crystal  symmetry  functional  V/N [Å^3/atom]
CsIrS2  P-3m1, #164  PBEsol  22